We ran transition-state theory on optB88-vdW//r2SCAN+rVV10 on the reaction O-H* + LaCp3 → O-La(C5H5)2* + CpH (LaCp3 = tris(cyclopentadienyl)lanthanum) at a full inhibitor layer of aniline (bound by aniline + OH* → C6H6N* + H2O; 4.2 per nm²), less one molecule per cell, on a-HfO2 with a surface OH coverage of 6.7 per nm² (at a gas pressure of 10 Pa, in a 1.19 nm² simulation cell) (remark: not checked against measurements; a surface atom is drawn up, over an unknown barrier; an unconfirmed saddle; one patch of a glass that a learned potential made; with estimated vibrations) and found that its log10 of the rate constant of the reaction from the adsorbed state in s⁻¹ (250 °C) is -4.0.
When the reaction Ru(EtCp)2 → Ru(EtCp)* + EtCp* (Ru(EtCp)2 = bis(ethylcyclopentadienyl)ruthenium) at a full inhibitor layer of 1-hexene (bound by BuCHCH2 → C6H11* + ½ H2; 2.7 per nm²), less one molecule per cell, on bare Cu(111) surface (at a gas pressure of 10 Pa, in a 1.48 nm² simulation cell) is calculated with transition-state theory on rev-vdW-DF2//r2SCAN+rVV10 (remark: not checked against measurements; from a constrained structure, not a true saddle; the inhibitors move aside, over an unknown barrier; with estimated vibrations), the log10 of the rate constant of the reaction from the adsorbed state in s⁻¹ (250 °C) is -4.7.
We ran transition-state theory on rev-vdW-DF2//r2SCAN+rVV10 on the reaction Mo(MeCp)(CO)2(NO) → Mo(MeCp)(CO)(NO)* + CO (Mo(MeCp)(CO)2(NO) = dicarbonyl(methylcyclopentadienyl)(nitrosyl)molybdenum) at a full inhibitor layer of acetic acid (bound by AcOH + OH* → C2H3O2* + H2O; 3.4 per nm²) on a-SiO2 with a surface OH coverage of 4.1 per nm² (at a gas pressure of 10 Pa, in a 1.45 nm² simulation cell) (remark: not checked against measurements; an unconfirmed saddle; one patch of a glass that a learned potential made; the slab has a lower form; with estimated vibrations) and found that its log10 of the rate constant of the reaction from the adsorbed state in s⁻¹ (250 °C) is -7.3.
We ran transition-state theory on rev-vdW-DF2//r2SCAN+rVV10 on the reaction MoO2Cl2 → MoO2Cl* + Cl* at a full inhibitor layer of acetic acid (bound by AcOH → C2H3O2* + ½ H2; 7.6 per nm²), less one molecule per cell, on bare Ru(0001) surface (at a gas pressure of 10 Pa, in a 1.57 nm² simulation cell) (remark: not checked against measurements; from a constrained structure, not a true saddle; the adsorbed precursor is ionized, so this holds only at about one per cell; the top may be a constrained point on the way into the layer; with estimated vibrations) and found that its log10 of the rate constant of the reaction from the adsorbed state in s⁻¹ (400 °C) is 8.9.